With r2SCAN+rVV10, we obtain for fcc Pd (110) on top of orthorhombic BaH2 (100) (remark: this method failed a lab check: work of separation) a work per unit area to separate the interface into two free surfaces of 2.51 J/m^2.

With r2SCAN+rVV10, we obtain for rhombohedral Y2C (10-14) on top of hexagonal InN (10-10), fit 3 a shortest interatomic distance across the interface of 2.30 angstrom and an interface dipole of -1.27 eV.

Calculations on the trigonal Sb2Te (0001)/zinc-blende ZnTe (111)B interface with r2SCAN+rVV10 with HSE06 band edges (remark: this method failed a lab check: a barrier's change between two metals on one substrate) yield an n-type Schottky barrier of 0.522 eV and a p-type Schottky barrier of 1.51 eV.

Calculations on C2/c Cu6Sn5(001) on C2/c SrSiO3(100), fit 2 with r2SCAN+rVV10 with HSE06 band edges (remark: this method failed a lab check: a barrier's change between two metals on one substrate) yield an n-type Schottky barrier of 2.78 eV and a p-type Schottky barrier of 3.67 eV.

With r2SCAN+rVV10, we obtain for orthorhombic SiSe2 (110) on top of orthorhombic AgCuS (010) a work per unit area to separate the interface into two free surfaces of 0.154 J/m^2, a shortest interatomic distance across the interface of 2.44 angstrom and an interface dipole of -0.757 eV.

With DFT (r2SCAN), we obtain for VNi9Al2 [P4/mmm] a ΔHf of -0.38 eV per atom.

Calculations on R-3c ZnCO3(10-14) on Pnma ThS2(011) with r2SCAN+rVV10 with HSE06 band edges yield a valence band offset ΔEv (positive if lower in ThS2) of -2.21 eV and a conduction band offset ΔEc (positive if lower in ThS2) of 1.98 eV.

With r2SCAN+rVV10, we obtain for Pb (001) in contact with LiNbO3 (11−20) (lithium niobate type) an interface distance d_int of 2.65 angstrom.

Calculations on the tetragonal CoSn2 (110)/rhombohedral LaAlO3 (10-11) interface with r2SCAN+rVV10 with HSE06 band edges (remark: this method failed a lab check: a barrier's change between two metals on one substrate) yield an n-type Schottky barrier of 1.39 eV and a p-type Schottky barrier of 3.85 eV.

Calculations on P42/mnm SnO2(110) on P-4m2 AlInP2(100) [zincblende (110)], fit 3 with r2SCAN+rVV10 with HSE06 band edges yield a valence band offset ΔEv (positive if lower in AlInP2) of -2.18 eV and a conduction band offset ΔEc (positive if lower in AlInP2) of -1.51 eV.

Calculations on single-layer MoTe2/Ru (11-20) with r2SCAN+rVV10 with HSE06 band edges (remark: this method failed a lab check: a barrier's change between two contacts, against spectra) yield an n-type Schottky barrier of 0.719 eV and a p-type Schottky barrier of 0.657 eV.

With DFT (r2SCAN), we obtain for B2 CaCd [Pm-3m] a shear modulus of 20 GPa and a Young's modulus of 50 GPa.